{"formula": "NiTeSe", "sg": "P3m1, no. 156", "xc": "PBE+D3(BJ)", "atomic volume [Å³/atom]": 19.3}
{"formula": "La2YLuO6", "sg": "P3m1", "case": "-3% biaxial strain in the (0001) plane, other dimensions held", "xc": "SevenNet-l3i5 (machine-learned potential)", "energy difference ΔE with respect to the unstrained lattice [meV/atom]": 30.40, "avg. in-plane stress (+ = tension) [GPa]": -11.63}
{"formula": "NaIn", "sg": "Fd3̄m, no. 227", "xc": "PBEsol", "electronic DOS in a window of about ±0.2 eV centered on the Fermi energy [states/eV per atom]": 0.265, "mean Fermi speed [10⁵ m/s]": 7.347}
{"formula": "Rb₂NiTe₂", "sg": "Immm, no. 71", "xc": "PBE", "atomic volume [Å³/atom]": 34.9}